| crystal | symmetry | functional | result |
|---|---|---|---|
| LiSb2U | P4/nmm | r2SCAN+rVV10 | maximum local magnetic moment 2.60 Bohr magnetons; unsigned degree of spin polarisation at EF 76 % |
| Ir2MnZr | Pmmm | r²SCAN | maximum local magnetic moment 3.99 Bohr magnetons; saturation magnetisation μ_0M_s 0.00 T; unsigned degree of spin polarisation at EF 0.0 %; ferromagnetic stabilization energy relative to the lowest competing magnetic order -45 meV per magnetic atom |
| CaFeVO5 | C2/c | r²SCAN | maximum local magnetic moment 3.65 Bohr magnetons; saturation magnetisation μ_0M_s 0.00 T; ferromagnetic stabilization energy relative to the lowest competing magnetic order -231.2 meV per magnetic atom |
| AgF8W | P21 | r2SCAN+U | maximum local magnetic moment 0.46 Bohr magnetons; saturation magnetisation μ_0M_s 0.00 T; ferromagnetic stabilization energy relative to the lowest competing magnetic order -67 meV per magnetic atom |